LAK on r2SCAN geometries gives an O atom (bonded to 2 In and 2 Ga; 3.03 Å from the defect) at an O vacancy (charge +2; the missing O was bonded to 1 In and 2 Ga; nearest metals Ga at 2.1 Å, In at 2.4 Å, Ga at 2.6 Å, In at 3.3 Å and In at 3.3 Å) in non-crystalline In-Ga oxide of metal composition In:Ga = 2:1 (remark: such values missed their lab check; a learned potential made the glass) a quadrupole coupling C_Q of ¹⁷O of 1.87 MHz.

harmonic transition-state theory on RPBE//rev-vdW-DF2 gives the reaction Mo(N(CH3)2)4* → Mo(N(CH3)2)3* + N(CH3)2* on Mo/N-terminated β-Mo2N(001) a log10 of the forward rate constant in s⁻¹ (200 °C) of 11.7, a log10 of the forward rate constant in s⁻¹ (300 °C) of 11.9, a log10 of the forward rate constant in s⁻¹ (400 °C) of 12.1, a log10 of the backward rate constant in s⁻¹ (300 °C, per site at unit coverages) of -4.7 and a log10 of the reaction probability per collision from the gas (300 °C) of -7.1.

r2SCAN+rVV10 gives individual Mo atom on free-standing graphene with a pore-6 defect (six atoms of one ring removed), its 6 edge atoms each decorated with a single H (remark: this method missed its lab check) an energy relative to the free atom (at the transition state for passing through) of 2.41 eV, an energy relative to bulk Mo (at the transition state for passing through) of 8.41 eV and an energy relative to an adatom on the pristine sheet (at the transition state for passing through) of 2.71 eV.

r2SCAN+rVV10 gives tetragonal P42/nmc HfO2 with Nd substituting 6.25% of the cation sites and charge-compensating vacancies on 1.56% of the O sites (in-plane lattice fixed to the polar phase's (001) plane at -2% biaxial strain, most stable orientation of this phase, one Hf30Nd2O63 special quasirandom structure) (remark: the tetragonal cell is distorted, and is tetragonal only on average) a mean Born effective charge of Nd of 4.14 e, a mean Born effective charge of Hf of 5.24 e and a mean Born effective charge of O of -2.63 e.

HSE06 on r2SCAN geometries predicts that β-Ga2O3 (space group C2/m) doped with 1.6×10²¹ cm⁻³ Sb (4.17% substitution on the Ga sublattice) (periodic supercell, dopant charge state q = 0, site next to 6 O, undoped r2SCAN cell parameters, site point group m, SOC not included) (remark: not checked against measurements; another form is close in energy, and other methods may prefer it) has a band velocity relative to the undoped band's (corrected for the array's band folding, conduction band, at the level that one electron per dopant would reach) of 0.94, a spectral weight kept by the unfolded band (conduction band, at the level that one electron per dopant would reach) of 83 %, a share of the band on Sb (conduction band, at the level that one electron per dopant would reach) of 3.4 % and a share of the band on the replaced atom before doping (conduction band, at the level that one electron per dopant would reach) of 2.1 %.

scalar-relativistic MP2 gives an isolated system of one neutral tin atom and one neutral barium atom (lowest-energy state found, with respect to the isolated atoms) (remark: not checked against measurements) an interaction energy (1 Å apart) of 318.2 eV, an interaction energy (1.1 Å apart) of 209.5 eV, an interaction energy (1.2 Å apart) of 141.9 eV, an interaction energy (1.3 Å apart) of 98.11 eV, an interaction energy (1.4 Å apart) of 68.60 eV and an interaction energy (1.5 Å apart) of 48.08 eV.

rev-vdW-DF2//r2SCAN+rVV10 predicts that SiH4/hydroxylated wz-ZnO(0001) with a bridging OH coverage of 5.6 nm⁻² (associative (non-dissociative) adsorption at 0.92 nm⁻²) (remark: not checked against measurements; the slab has an unscreened polarization field; at best metastable, as a reacted form is lower in r2SCAN+rVV10; a bond of the surface opens) has an adsorption energy (negative if bound) of -0.65 eV.

RPBE on rescaled r2SCAN geometries gives an unsupported 0.16-nm-thick nanosheet with (100) faces, made of Mo (space group Im-3m) (thickness 1 ML, temperature 300 K, current direction [011]) (remark: not checked against measurements; the relaxation wasn't fully converged) a ballistic conductance per width of 3.58 G₀/nm, a ballistic conductance per cross-sectional area of 1.75 ×10¹⁵ S/m², a ratio to the bulk's ballistic conductance per area of 1.50, a ratio to the bulk's conductivity (at the same constant relaxation time) of 0.777 and a share of the ballistic conductance in the majority spin channel of 72 %.

PBEsol gives Ni_3 on clean GaN(10-10) (lowest-lying isomer found, unreacted with the support) (remark: the same calculation in r2SCAN+rVV10 missed its lab check) a binding energy per atom against isolated adatoms (positive if bound) of 0.75 eV, an energy to detach one atom as an isolated adatom of 1.14 eV, an energy per atom relative to the bulk metal of 1.44 eV and a binding energy per atom against free atoms (positive if bound) of 4.02 eV.

HSE06 on r2SCAN+rVV10 geometries gives wurtzite Al0.67Sc0.33N with 8.33% Gd on the cation sublattice (zero stress, single Al28Sc16Gd4N48 SQS, homogeneous polarization switching via the nonpolar h-BN-like phase) (remark: not checked against measurements) a switching barrier of 104.6 meV per formula unit.

B2GP-PLYP-D3(BJ)//ωB97X-D3(BJ) predicts that the gas-phase dissociative ionization e⁻ + Sn(O)Me2 → SnMe2⁺ + O + 2 e⁻ (remark: not checked against measurements) has a thermochemical threshold energy at 0 K of 11.33 eV.

PBE0-D3(BJ)//ωB97X-D3(BJ) predicts that gaseous Zn(allyl)Me (name: (allyl)(methyl)zinc) (remark: not checked against measurements; the ion is at best metastable) has an adiabatic electron affinity of -0.18 eV and an anion vertical detachment energy of 0.44 eV.

PBEsol on rescaled r2SCAN geometries gives an unsupported 1.28-nm-thick nanosheet with (100) faces, made of NiSi (space group Pnma) (20-atomic-layer slab, Si-terminated on both sides, unrelaxed spacing of 0.87 Å to the subsurface Ni layer) (remark: not checked against measurements) an excess energy over the bulk crystal (0 K) of 0.282 eV/atom and an excess energy per nominal surface area (0 K) of 2.44 J/m².

RPBE on rescaled r2SCAN geometries predicts that an unsupported 1.16-nm-thick nanosheet with (100) faces, made of Nb (space group Im-3m) (7 monolayers, 300 K, transport along [011]) (remark: not checked against measurements) has a ballistic conductance per width of 16.6 G₀/nm, a ballistic conductance per cross-sectional area of 1.10 ×10¹⁵ S/m², a ratio to the bulk's ballistic conductance per area of 0.598 and a ratio to the bulk's conductivity (at the same constant relaxation time) of 0.472.

PBE0-D3(BJ)/SMD//B3LYP-D4 with no outer waters and a literature proton hydration energy predicts that the acid dissociation [Ba(NH3)(H2O)8]²⁺ ⇌ [Ba(NH3)(OH)(H2O)6]⁺ + H2O + H⁺ in water (remark: the same calculation in ωB97M-V/SMD missed its lab check; the method's mean absolute error on like measurements is 4.1 log units) has a pKa at 25 °C of 15.0.

PBEsol on rescaled r2SCAN geometries gives an interstitial Ar atom in ScAl3 (space group Pm-3m) (most stable site, Ar takes a site of Al and pushes that atom out, Ar next to 9 Al and 4 Sc, host Al displaced off the lattice sites, Ar taken from Ar gas) (remark: not checked against measurements; the small cell strains the interstitial, raising its energy) a solution energy (without zero-point energy) of 7.83 eV and a solution energy (with zero-point energy from r2SCAN) of 7.85 eV.

harmonic transition-state theory on RPBE//rev-vdW-DF2 gives breakdown of CHC(C)C already adsorbed on nickel (111) into CCC* and CH* a log10 of the forward rate constant in s⁻¹ (200 °C) of 7.4, a log10 of the forward rate constant in s⁻¹ (300 °C) of 8.5, a log10 of the forward rate constant in s⁻¹ (400 °C) of 9.3 and a log10 of the backward rate constant in s⁻¹ (300 °C, per site at unit coverages) of 3.9.

r²SCAN gives an extra Al atom in fluorosilicate glass (SiOF) with 7% F (charge +3, mean over cells' lowest sites) (remark: this method missed its lab check; the glass is a bond-switching model) a distance from Al to its nearest atom of 1.73 Å.

r2SCAN+rVV10 gives pyridine adsorbed on bare anatase TiO2(101) (associative (non-dissociative) adsorption at 0.86 nm⁻²) a shortest bond from adsorbate N to surface Ti of 2.27 Å.

r²SCAN predicts that a Zn atom (bonded to 4 O at 1.92 to 2.11 Å) in amorphous InGaZnO4 of low density (5.24 g/cm³) (defect-free, quenched sample 4) (remark: such values missed their lab check; a learned potential made the glass) has a quadrupole coupling C_Q of ⁶⁷Zn of -18.4 MHz and a field-gradient asymmetry η of 0.85.

r2SCAN-D4//ωB97X-D3(BJ) gives the reactant complex of the gas-phase reaction Hf(N(CH3)2)4 + SiH3NHSiH3 → Hf(N(SiH3)2)(N(CH3)2)3 + HN(CH3)2 (singlet; second reactant: a molecular model of an imide bridge; surface modeled: silicon nitride) (remark: not checked against measurements) an enthalpy at 298 K relative to the separated reactants of -35.0 kJ/mol.

RPBE predicts that Al (space group Fm-3m) (uniaxial strain ⊥ (110), zero transverse strain) (remark: not checked against measurements; the functionals may not fail in the same way; in r2SCAN an instability sets in before the peak) has an ideal strength in uniaxial strain (first peak of the true stress) of 10.4 GPa and an engineering tensile strain at the peak stress of 54 %.

ωB97M-V/SMD//B3LYP-D4 gives the aqueous cleavage of the Ti-O bond of TiF3-OTi(OH)3 (a cluster model of TiO2) by F⁻ (3 further explicit waters, etchant at 1 mol/L, a path on which the metal first binds the new group) (remark: this method missed its lab check; includes the metal's uptake of water; the metal may hold too few waters; forms with a further bridge, which can be much lower, were left out) a Gibbs energy of the reactant complex relative to the separated reactants (25 °C) of -28.3 kJ/mol, a Gibbs energy of the first transition state relative to the separated reactants (Ti-F forms and H transfer, 25 °C) of 0.6 kJ/mol, a Gibbs energy of the first intermediate relative to the separated reactants (with the bond whole and a new group other than water on the metal, 25 °C) of -65.2 kJ/mol, a Gibbs energy of the second transition state relative to the separated reactants (3 H transfers, 25 °C) of -14.1 kJ/mol, a Gibbs energy of the second intermediate relative to the separated reactants (with the bond whole and a new group other than water on the metal, 25 °C) of -46.7 kJ/mol and a Gibbs energy of the third transition state relative to the separated reactants (Ti-O breaks, 25 °C) of -21.0 kJ/mol.

r²SCAN gives the 90° Lomer dislocation in BN (space group F-43m) (1/2⟨110⟩(001) slip system, line along ⟨110⟩, most stable core structure found, dipole array with a core–core distance of 11 Å) (remark: not checked against measurements; depends a little on where the elastic correction puts the line; the crystal between the cell's cores is strongly sheared) a core energy (core radius b, mean of the B and N cores) of 1.230 eV/Å.